Simulation summary

## zinc-blende GaSb, Sb monovacancy (V_Sb), charge +1, atom: Ga with 3 Sb at 2.60 to 2.61 Å, 3.2 Å from the defect
HSE06 ΔSCF on r2SCAN geometries results
remark: such values missed their lab check, which had only other elements; one k-point can split like atoms by about 0.3 eV
core-level Ga 2p binding-energy shift (relative to the perfect crystal): 0.71 eV

## Al0.25Ga0.75N grown pseudomorphically on GaN(0001), Ga atom (bonded to 3 N at 1.97 to 2.08 Å and 1 Ga at 2.66 Å; 1.8 Å from the defect's centre; 6.1 Å into the GaN from the interface at the Ga face (0001) of GaN) at an N vacancy (charge -1; 6.2 Å into the GaN from the interface at the N face (000-1) of GaN) in a stack
PBEsol ΔSCF on HSE06 geometries results
remark: atoms' shifts narrowly missed their lab check; one small model of the interface; the alloy is an ordered stand-in
core-level Ga 2p binding-energy shift (relative to the mean line inside the GaN without the defect): -0.78 eV
initial-state part of the Ga 2p shift (relative to the mean line inside the GaN without the defect): -0.28 eV
final-state (screening) part of the Ga 2p shift (relative to the mean line inside the GaN without the defect): -0.50 eV

## α-Al2O3, Ga–Zn defect pair (Ga_Al–Zn_Al), charge -1, atom: Ga with 6 O at 1.87 to 2.11 Å, part of the defect
PBEsol ΔSCF on r2SCAN geometries results
remark: such values missed their lab check, which had only other elements
core-level Ga 2p binding-energy shift (relative to Ga on Al's site at charge 0): -0.50 eV

## amorphous In-Ga mixed oxide with a molar In-to-Ga ratio of 3:1, Ga atom (neighbours O at 1.80, 1.84, 1.84 and 1.94 Å; nearest metal Ga at 3.29 Å; 2.43 Å from the defect) at interstitial H (charge +1; as a hydroxyl; nearest metals Ga at 2.4 Å, In at 2.6 Å, In at 2.7 Å, In at 3.4 Å and In at 3.6 Å)
r2SCAN ΔSCF results
remark: not checked against measurements; a learned potential made the glass; without the cell's charged background, about 0.2 eV higher per unit of positive charge
core-level Ga 2p binding-energy shift (relative to its element's mean in the defect-free film): 0.72 eV

## amorphous In-Ga-Zn-O (In:Ga:Zn = 1:4:1), metal atom (of those within 4 Å) whose 1s level changes most at an O vacancy (charge +2)
HSE06 ΔSCF on r2SCAN geometries results
remark: not checked against measurements; a learned potential made the glass; without the cell's charged background, about 0.2 eV higher per unit of positive charge; most sites include a lasting rearrangement of the glass
core-level Ga 2p binding-energy shift (relative to its element's mean in the defect-free film, mean over 21 sites where that is Ga): 0.43 eV
core-level Ga 2p binding-energy shift (relative to its element's mean in the defect-free film, lowest of 21 sites where that is Ga): -0.69 eV
core-level Ga 2p binding-energy shift (relative to its element's mean in the defect-free film, highest of 21 sites where that is Ga): 1.49 eV
core-level Ga 2p binding-energy shift (relative to its element's mean in the defect-free film, mean over the 16 sites where it's bonded to 4 O): 0.43 eV
core-level Ga 2p binding-energy shift (relative to its element's mean in the defect-free film, mean over the 4 sites where it's bonded to 5 O): 0.14 eV
core-level Zn 2p binding-energy shift (relative to its element's mean in the defect-free film, mean over 8 sites where that is Zn): 0.48 eV

## amorphous In-Ga mixed oxide with a molar In-to-Ga ratio of 1:5, Ga atom (with a share of the trapped electrons; neighbours O at 1.94, 1.98, 2.04 and 2.10 Å; nearest metal Ga at 2.55 Å; 1.72 Å from the defect) at an O vacancy (charge 0; the missing O was bonded to 3 Ga; nearest metals Ga at 1.4 Å, Ga at 1.7 Å, Ga at 2.8 Å, Ga at 3.1 Å and Ga at 3.3 Å)
LAK ΔSCF on r2SCAN geometries results
remark: not checked against measurements; a learned potential made the glass; includes a lasting rearrangement of the glass
core-level Ga 2p binding-energy shift (relative to its element's mean in the defect-free film): -0.26 eV

## a-Al2O3 on (-201)-oriented β-Ga2O3, Ga atom (bonded to 5 O at 1.95 to 2.23 Å and 1 Ga at 2.61 Å; 1.9 Å from the defect's centre; 2.1 Å into the β-Ga2O3 from the interface) at an O vacancy (charge 0; 0.8 Å into the β-Ga2O3 from the interface) in a stack
r2SCAN ΔSCF on HSE06 geometries results
remark: atoms' shifts narrowly missed their lab check; one small model of the interface; the glass has partly ordered
core-level Ga 2p binding-energy shift (relative to the same atom without the defect): -0.27 eV

## amorphous In-Ga-Zn-O (In:Ga:Zn = 2:1:1), Ga atom (with a share of the trapped electrons; neighbours O at 1.88, 1.91 and 2.06 Å; nearest metal In at 2.65 Å; 1.59 Å from the defect) at an O vacancy with one H 2.9 Å away (charge -1; as H on metal; the missing O was bonded to 2 In, 1 Ga and 1 Zn; the metals nearest to the vacant site are Ga at 1.6 Å, In at 1.9 Å, Zn at 2.3 Å, In at 2.3 Å and Zn at 3.0 Å)
LAK ΔSCF on r2SCAN geometries results
remark: not checked against measurements; a learned potential made the glass; it may ionize in a larger cell; metals trap two of the electrons, and in HSE06 such forms are almost never as stable as charge +1; without the cell's charged background, about 0.2 eV higher per unit of positive charge
core-level Ga 2p binding-energy shift (relative to its element's mean in the defect-free film): -0.43 eV

## Al2O3/GaN(0001), Ga atom (bonded to 3 N at 1.91 to 1.93 Å and 1 O at 1.99 Å; 3.9 Å from the defect's centre; 0.9 Å into the GaN from the interface at the Ga face (0001) of GaN) at an O vacancy with added H (charge +3; 2.7 Å into the amorphous Al2O3 from the interface at the Ga face (0001) of GaN) in a stack
PBEsol ΔSCF on HSE06 geometries results
remark: atoms' shifts narrowly missed their lab check; one small model of the interface; the glass has partly ordered; includes a wider rearrangement of the stack; atoms move off their sites; the passivant doesn't stay bonded at the defect
core-level Ga 2p binding-energy shift (relative to the same atom without the defect): 1.13 eV
initial-state part of the Ga 2p shift (relative to the same atom without the defect): 1.17 eV
final-state (screening) part of the Ga 2p shift (relative to the same atom without the defect): -0.04 eV

## InGaZnO4 with an amorphous structure, metal with a share of the trapped electrons at an O vacancy holding one H (charge -1; with two electrons trapped on metals)
LAK ΔSCF on r2SCAN geometries results
remark: not checked against measurements; a learned potential made the glass; without the cell's charged background, about 0.2 eV higher per unit of positive charge; some sites may ionize in a larger cell; some sites aren't minima in HSE06; some sites include a lasting rearrangement of the glass; most sites are probably less stable than at charge +1
core-level Ga 2p binding-energy shift (relative to its element's mean in the defect-free film, mean over 36 sites where that is Ga): -0.61 eV
core-level Ga 2p binding-energy shift (relative to its element's mean in the defect-free film, lowest of 36 sites where that is Ga): -1.21 eV
core-level Ga 2p binding-energy shift (relative to its element's mean in the defect-free film, highest of 36 sites where that is Ga): -0.04 eV

## Ga2O3 with an amorphous structure, Ga atom (neighbours O at 1.82, 1.85, 1.88 and 1.97 Å; nearest metal Ga at 2.82 Å; 2.32 Å from the defect) at an O vacancy (charge +2; the missing O was bonded to 4 Ga; nearest metals Ga at 2.1 Å, Ga at 2.1 Å, Ga at 2.3 Å, Ga at 2.4 Å and Ga at 3.1 Å)
LAK ΔSCF on r2SCAN geometries results
remark: not checked against measurements; a learned potential made the glass; without the cell's charged background, about 0.2 eV higher per unit of positive charge
core-level Ga 2p binding-energy shift (relative to its element's mean in the defect-free film): 0.78 eV

## amorphous Ga-Zn mixed oxide with a molar Ga-to-Zn ratio of 1:1, Ga atom (with a share of the trapped electrons; neighbours O at 1.85, 1.97 and 2.00 Å; nearest metal Zn at 2.40 Å; 1.68 Å from the defect) at an O vacancy (charge 0; the missing O was bonded to 2 Ga and 1 Zn; nearest metals Zn at 1.4 Å, Ga at 1.7 Å, Ga at 3.0 Å, Ga at 3.1 Å and Ga at 3.4 Å)
LAK ΔSCF on r2SCAN geometries results
remark: not checked against measurements; a learned potential made the glass
core-level Ga 2p binding-energy shift (relative to its element's mean in the defect-free film): -0.77 eV